Simulation summary

an O vacancy with added 2 F near the interface of amorphous HfO2 on amorphous InGa3Zn2O8, 0.1 Å into the amorphous HfO2 from interface 2 by TASK (remark: one site in one model; shallow levels aren't counted; includes a wider rearrangement of the stack) -> stable charge with the Fermi level at the VBM of amorphous InGa3Zn2O8 2 e, stable charge with the Fermi level at the CBM of amorphous InGa3Zn2O8 0.00 e
O vacancy with 2 N in place of 2 O beside it near the interface of amorphous Al₂O₃ on amorphous InGa₃Zn₂O₈, 0.7 Å from interface 1 on the amorphous Al₂O₃ side by TASK (remark: one site in one model; shallow levels aren't counted; includes a wider rearrangement of the stack) -> stable charge with the Fermi level at the VBM of amorphous InGa3Zn2O8 4 e, stable charge with the Fermi level at the CBM of amorphous InGa3Zn2O8 0.00 e